Crystal	Space group	Functional	Result
SnSi₅C₆	Cm	PBEsol	average high-frequency dielectric constant 7.598; zero-frequency electronic refractive index (directional average) 2.756
Al₅Mo	P6₃22	AM05	N(E) within ~0.4 eV of E_F 0.202 states/eV per atom